an isolated pair of neutral Mn and Te atoms, lowest electronic state found, relative to the separate atoms by scalar-relativistic ωB97M-V (remark: not checked against measurements) => pair potential V(r) at r = 1.3 Å 47.45 eV, pair potential V(r) at r = 1.4 Å 31.00 eV, pair potential V(r) at r = 1.5 Å 20.15 eV, pair potential V(r) at r = 1.6 Å 12.62 eV, pair potential V(r) at r = 1.8 Å 3.970 eV, pair potential V(r) at r = 2 Å 0.131 eV
an isolated pair of neutral Be and Mg atoms, lowest electronic state found, relative to the separate atoms by scalar-relativistic MP2 (remark: not checked against measurements) => pair potential V(r) at r = 0.25 Å 783.3 eV, pair potential V(r) at r = 0.3 Å 560.5 eV, pair potential V(r) at r = 0.35 Å 415.8 eV, pair potential V(r) at r = 0.4 Å 309.3 eV, pair potential V(r) at r = 0.45 Å 231.2 eV, pair potential V(r) at r = 0.5 Å 174.1 eV